Computed values

With PBEsol, we obtain for cubic TaWNbRu [F-43m] a C44 of 103.5 GPa, a direction-averaged ωp of 3.717 eV, a direction-averaged resistivity scaling figure of merit (ρ0λ) of 16.78 10⁻¹⁶ Ω m², a Poisson's ratio (Hill) of 0.302, a longitudinal sound speed in the polycrystalline material of 5.379 km s⁻¹ and a polycrystalline shear wave velocity of 2.866 km s⁻¹.